We ran BLYP on WAu3 (Pmmn) (uniaxial strain ∥ [010]: +0.75%) and found that its computed VBM–CBM gap is 0.00 eV.